regular Si atom (as a self-trapping site) near the interface of HfO2/SiO2 on Si(001) (model 2), 1.6 Å into the amorphous SiO2 from interface 3, the second interface of SiO2 with HfO2, at a site bonded to 4 O, Fermi level at the VBM of Si / HISS (remark: one site in one model; not checked against measurements) / E<sub>f</sub>(q = 0) relative to the neutral as-built site 0.00 eV